Computed values

r2SCAN gives an ordered alloy with B on 1 of 8 In sites in InP [F-43m] (neutral In7BP8 cell of symmetry F-43m, in shear on (111) along [11-2], other stresses relaxed) a volume change (at 1.4% shear strain) of 0.0 %, a volume change (at 3.5% shear strain) of 0.0 %, a volume change (at 7% shear strain) of -0.1 %, a volume change (at 10.5% shear strain) of -0.3 %, a volume change (at 14% shear strain) of -0.6 % and a volume change (at 17.5% shear strain) of -0.9 %.
r2SCAN gives Ru [Fm-3m] (under a constant hydrostatic tension of 2 GPa, in tension along [111], other stresses relaxed, stress and strain counted from the hydrostatic state) (remark: past the first instability in r2SCAN) a volume change (at 5% tensile strain) of 3.3 %, a volume change (at 7.5% tensile strain) of 5.1 %, a volume change (at 10% tensile strain) of 7.0 %, a volume change (at 12.5% tensile strain) of 8.7 %, a volume change (at 15% tensile strain) of 10.4 % and a volume change (at 17.5% tensile strain) of 12.1 %.
r2SCAN gives niobium metal [No. 229] (under (112)[11-1] shear, all other stress components relaxed) (remark: the structure may change to another form before the highest stress) a volume change (at 4.4% shear strain) of 0.0 %, a volume change (at 5.2% shear strain) of 0.1 %, a volume change (at 6.1% shear strain) of 0.1 %, a volume change (at 7% shear strain) of 0.1 %, a volume change (at 7.9% shear strain) of 0.1 % and a volume change (at 8.3% shear strain) of 0.1 %.
r2SCAN predicts that NiSi2 [Fm-3m] (fluorite-type structure, in tension along [110], other stresses relaxed) (remark: past the first instability in r2SCAN) has a volume change (at 17.5% tensile strain) of 8.3 %, a volume change (at 20% tensile strain) of 10.0 %, a volume change (at 22.5% tensile strain) of 11.6 %, a volume change (at 25% tensile strain) of 13.0 % and a volume change (at 27.5% tensile strain) of 12.5 %.
r2SCAN predicts that tantalum trialuminide [No. 139] (D0₂₂ structure, compressive loading in the [100] direction, remaining stresses relaxed) has a volume change (at 11% compressive strain) of -3.7 %, a volume change (at 11.6% compressive strain) of -3.6 %, a volume change (at 12% compressive strain) of -3.5 %, a volume change (at 12.5% compressive strain) of -3.4 %, a volume change (at 13% compressive strain) of -3.2 % and a volume change (at 14% compressive strain) of -2.2 %.
r2SCAN gives germanium monotelluride [No. 160] (polar rhombohedral structure, in uniaxial strain normal to (11-20), lateral lattice held) (remark: past the first instability in r2SCAN) a volume change (at 24% tensile strain) of 24.0 %, a volume change (at 27% tensile strain) of 27.0 % and a volume change (at 30% tensile strain) of 30.0 %.